{"compound": "TiNbMoCo", "space_group": "Imm2", "system": "(010) surface, 6.4 Å film", "method": "PBEsol", "surface energy [J/m2]": 2.50}
{"compound": "NbIr4Al5", "space_group": "P4/mmm", "system": "(101) surface, 8.7 Å film", "method": "MS-B86bl", "remark": "doubtful: it includes the strain energy of another functional's geometry", "surface energy [J/m2]": 2.83}
{"compound": "Sr2CdSb2", "space_group": "Cmc2_1", "system": "(0 1 0) face, 8.8 Å film", "method": "PBEsol", "surface energy [J/m2]": 0.59}
{"compound": "SrCa2MgAu4", "space_group": "R-3m", "system": "(10-10) face, 4.3 Å film", "method": "PBEsol", "surface energy [J/m2]": 0.75}